Task: estimate the r²SCAN+rVV10 result for NaLiSn2N2 (sodium lithium tin nitride) (No. 6).
Answer: formation enthalpy -0.3 eV/atom

Task: estimate the r²SCAN+U result for Fe3CrV4O16 (iron chromium vanadium oxide) (No. 5).
Answer: formation enthalpy -2.1 eV/atom

Q: What does r²SCAN+rVV10 give for Sc3Hg4N2 (P-3m1)?
A: The formation enthalpy is -1.1 eV/atom.

Q: What does DFT (r2SCAN) give for SrZr4Al2C3 (P-3m1)?
A: The formation enthalpy is -0.6 eV/atom.